compound & symmetry & experiment & theory & result \\
\hline
ScGaAl2N4 & Pm & - & GGA-PBEsol & arithmetic mean of the Voigt and Reuss shear moduli 80.59 GPa; polycrystalline Young's modulus (Hill) 210.3 GPa; Voigt-Reuss-Hill Poisson ratio ν_VRH 0.305; polycrystalline longitudinal elastic wave velocity vl 8.442 km/s; polycrystalline shear wave velocity 4.473 km/s \\
β-MoSi2 & P6222 & MoSi2 (I4/mmm): Young's modulus = 405 GPa (ceramic, about 5% porosity); MoSi2 (tetragonal, I4/mmm): shear modulus = 164.8 GPa (sample density 5.991 g/cm3, about 96% dense) & GGA-PBE & arithmetic mean of the Voigt and Reuss shear moduli 150.0 GPa; polycrystalline Young's modulus (Hill) 362.6 GPa; second-order elastic constant C11 406.6 GPa; second-order elastic constant C12 73.37 GPa; second-order elastic constant C13 124.1 GPa; second-order elastic constant C33 415.4 GPa \\
Ge2SSe & R-3m & - & DFT-LDA & arithmetic mean of the Voigt and Reuss shear moduli 54.34 GPa; polycrystalline Young's modulus (Hill) 130.4 GPa; second-order elastic constant C11 140.8 GPa; second-order elastic constant C12 29.19 GPa; second-order elastic constant C13 47.87 GPa; second-order elastic constant C33 120.3 GPa \\
Li2NbO6V & P4/m & - & SevenNet-l3i5 (machine-learned potential) & arithmetic mean of the Voigt and Reuss shear moduli 85.88 GPa; polycrystalline Young's modulus (Hill) 214.3 GPa; second-order elastic constant C11 216.6 GPa; second-order elastic constant C12 102.2 GPa; second-order elastic constant C13 61.75 GPa; second-order elastic constant C33 419.3 GPa \\